According to HSE06//r²SCAN+rVV10, the removal of one surface atom as GeF4(g) on initially bare Si0.5Ge0.5(100), with buckled dimers (p(2×2)), after adsorbing 9.8 F per nm² (1.23 nm^2 surface supercell) (remark: not checked against measurements; a rebuilt layer, which a real surface needn't reach; an upper bound; one random arrangement of the alloy) has a removal energy at the easiest site found, with any ligands taken from the surface of 5.72 eV. At the rev-vdW-DF2//r²SCAN+rVV10 level, the removal of one surface atom as AlCl3(g) on AlN(10-10), with one OH on each top Al and one H on each top N, after replacing 6.5 OH per nm² by Cl (0.93 nm^2 surface supercell) (remark: not checked against measurements; an upper bound; the starting surface has a lower form) shows a removal energy at the easiest site found, with any ligands taken from the surface of 6.00 eV. At the RPBE//r²SCAN+rVV10 level, the removal of one surface atom as Ru(g) on initially bare Ru(0001), after adsorbing 5.3 N per nm² (0.76 nm² cell) (remark: not checked against measurements; an upper bound) shows a removal energy at the easiest site found, with any ligands taken from the surface of 7.50 eV. At the r²SCAN+rVV10 level, the removal of one surface atom as SiI4(g) on mixed H/I-terminated Si(111), made from the one-H-per-top-Si-atom surface by replacing 5.2 H per nm² with I (1.15 nm^2 surface supercell) (remark: not checked against measurements; an upper bound) shows a removal energy at the easiest site found, with any ligands taken from the surface of 6.98 eV. At the rev-vdW-DF2//r²SCAN+rVV10 level, the removal of one surface atom as Cu(g) on initially bare Cu(110), after adsorbing 16.7 F per nm² (0.72 nm² cell) (remark: not checked against measurements; a rebuilt layer, which a real surface needn't reach; an upper bound) shows a removal energy at the easiest site found, with any ligands taken from the surface of 3.79 eV. According to r²SCAN+rVV10, the removal of one surface atom as Al(g) on initially bare Al(100), after adsorbing 0.8 O per nm² (1.27 nm² cell) (remark: not checked against measurements; a rebuilt layer, which a real surface needn't reach; an upper bound) has a removal energy at the easiest site found, with any ligands taken from the surface of 4.23 eV. At the r²SCAN+rVV10 level, the removal of one surface atom as C(g) on initially bare diamond(100), with symmetric dimers (2×1), after adsorbing 7.9 O per nm² (1.01 nm² cell) (remark: not checked against measurements; a rebuilt layer, which a real surface needn't reach; an upper bound; its electronic state is in doubt; r2SCAN+rVV10's magnetism here may be an artefact) shows a removal energy at the easiest site found, with any ligands taken from the surface of 10.85 eV. According to rev-vdW-DF2//r²SCAN+rVV10, the removal of one surface atom as H2O(g) on initially clean α-Al₂O₃(0001) surface after adsorption of 2.9 HCl molecules per nm² (1.37 nm^2 surface supercell) (remark: not checked against measurements; an upper bound) has a removal energy at the easiest site found, with any ligands taken from the surface of 2.62 eV. At the RPBE//r²SCAN+rVV10 level, the removal of one surface atom as TiF4(g) on anatase TiO₂ (001), hydroxylated with 4.7 terminal OH per nm², at a HF coverage of 6.2 per nm² (1.28 nm^2 surface supercell) (remark: not checked against measurements; a rebuilt layer, which a real surface needn't reach; an upper bound) shows a removal energy at the easiest site found, with any ligands taken from the surface of 1.11 eV. At the HSE06//r²SCAN+rVV10 level, the removal of one surface atom as H2O(g) on hydroxylated wurtzite ZnO(0001) with 5.6 bridging OH per nm², after adsorbing 1.8 HCl per nm² (1.08 nm^2 surface supercell) (remark: not checked against measurements; a rebuilt layer, which a real surface needn't reach; an upper bound; the polar slab has an unscreened field) shows a removal energy at the easiest site found, with any ligands taken from the surface of 1.09 eV. At the rev-vdW-DF2//r²SCAN+rVV10 level, the removal of one surface atom as TiO2(g) on initially unpassivated TiN(100) with oxygen adsorbed to an areal density of 2.8 atoms/nm² (0.71 nm^2 surface supercell) (remark: not checked against measurements; a rebuilt layer, which a real surface needn't reach; an upper bound) shows a removal energy at the easiest site found, with any ligands taken from the surface of 6.16 eV. At the r²SCAN+rVV10 level, the removal of one surface atom as H2O(g) on pristine a-InGaZnO₄ after adsorption of 12.0 H/nm² (1.16 nm^2 surface supercell) (remark: not checked against measurements; a rebuilt layer, which a real surface needn't reach; an upper bound; one patch of a glass that a learned potential made) shows a removal energy at the easiest site found, with any ligands taken from the surface of 1.37 eV. At the rev-vdW-DF2//r²SCAN+rVV10 level, the removal of one surface atom as H2O(g) on HCl-dosed SiO₂ (0001) surface (α-quartz, initially 9.7 geminal Si-OH per nm²) after adsorption of 5.6 HCl per nm² (1.44 nm^2 surface supercell) (remark: not checked against measurements; an upper bound) shows a removal energy at the easiest site found, with any ligands taken from the surface of 0.83 eV. At the r²SCAN+rVV10 level, the removal of one surface atom as H2O(g) on rearranged F-bearing amorphous HfO₂ surface at an adsorbed HF coverage of 1.7 nm⁻² (1.20 nm^2 surface supercell) (remark: not checked against measurements; a rebuilt layer, which a real surface needn't reach; an upper bound; one patch of a glass that a learned potential made) shows a removal energy at the easiest site found, with any ligands taken from the surface of 1.43 eV. According to r²SCAN+rVV10, the removal of one surface atom as PtH3(g) on Pt(111) slab, initially bare, with H surface coverage of 22.5 atoms per square nanometre (0.80 nm^2 surface supercell) (remark: not checked against measurements; a rebuilt layer, which a real surface needn't reach; an upper bound) has a removal energy at the easiest site found, with any ligands taken from the surface of 4.00 eV. According to RPBE//r²SCAN+rVV10, the removal of one surface atom as ZrF4(g) on rearranged fluorinated m-ZrO₂(-111) with surface F, after 2.3 O/nm² are each replaced by 2 F (1.33 nm^2 surface supercell) (remark: not checked against measurements; a rebuilt layer, which a real surface needn't reach; an upper bound) has a removal energy at the easiest site found, with any ligands taken from the surface of 0.34 eV. According to r²SCAN+rVV10, the removal of one surface atom as Ni(g) on Ni(100) slab, initially bare, with H surface coverage of 1.0 atoms per square nanometre (0.96 nm^2 surface supercell) (remark: not checked against measurements; an upper bound) has a removal energy at the easiest site found, with any ligands taken from the surface of 5.40 eV. According to RPBE//r²SCAN+rVV10, the removal of one surface atom as Mo(g) on initially bare Mo(100), after adsorbing 10.1 F per nm² (0.79 nm² cell) (remark: not checked against measurements; an upper bound; r2SCAN+rVV10's magnetism here may be an artefact) has a removal energy at the easiest site found, with any ligands taken from the surface of 6.69 eV. At the rev-vdW-DF2//r²SCAN+rVV10 level, the removal of one surface atom as NH3(g) on β-Si₃N₄(0001) with 1.3 HF/nm² adsorbed on a surface initially bearing 6.0 F/nm² and 6.0 NH/nm² (1.50 nm^2 surface supercell) (remark: not checked against measurements; a rebuilt layer, which a real surface needn't reach; an upper bound) shows a removal energy at the easiest site found, with any ligands taken from the surface of 1.02 eV. According to rev-vdW-DF2//r²SCAN+rVV10, the removal of one surface atom as GeBr2(g) on initially bare Ge(100), with buckled dimers (p(2×2)), after adsorbing 7.8 Br per nm² (1.28 nm² cell) (remark: not checked against measurements; a rebuilt layer, which a real surface needn't reach; an upper bound) has a removal energy at the easiest site found, with any ligands taken from the surface of 0.52 eV. At the r²SCAN+rVV10 level, the removal of one surface atom as YCl3(g) on initially bare bixbyite Y2O3(111), after adsorbing 6.2 HCl per nm² (1.94 nm² cell) (remark: not checked against measurements; a rebuilt layer, which a real surface needn't reach; an upper bound) shows a removal energy at the easiest site found, with any ligands taken from the surface of 6.13 eV. At the r²SCAN+rVV10 level, the removal of one surface atom as Ag(g) on Ag(111) slab, initially bare, with I surface coverage of 6.9 atoms per square nanometre (0.86 nm^2 surface supercell) (remark: not checked against measurements; a rebuilt layer, which a real surface needn't reach; an upper bound) shows a removal energy at the easiest site found, with any ligands taken from the surface of 3.25 eV. At the rev-vdW-DF2//r²SCAN+rVV10 level, the removal of one surface atom as NiF2(g) on initially bare NiSi(010) surface (Pnma, shortest axis b) at an adsorbed F coverage of 7.1 nm⁻² (1.13 nm^2 surface supercell) (remark: not checked against measurements; a rebuilt layer, which a real surface needn't reach; an upper bound; the starting surface has a lower form) shows a removal energy at the easiest site found, with any ligands taken from the surface of 6.33 eV. At the r²SCAN+rVV10 level, the removal of one surface atom as GaF3(g) on initially unpassivated GaN(10-10) with fluorine adsorbed to an areal density of 18.3 atoms/nm² (0.99 nm^2 surface supercell) (remark: not checked against measurements; a rebuilt layer, which a real surface needn't reach; an upper bound) shows a removal energy at the easiest site found, with any ligands taken from the surface of 3.12 eV.